NiAuPd2In2 (P3m1) was studied in SevenNet-0 (machine-learned potential) (remark: without LO-TO splitting), where its highest phonon wavenumber at q = 0 (without LO–TO splitting) equals 154 cm^-1.